Computed values

At the rVV10 level, BiNi2Hf2Sb (C2/m) (remark: doubtful: the cell and its end members may not have kept one structure) shows a ΔE_mix vs. Pmma HfNiBi and Pmma HfNiSb of -1.666 meV/atom.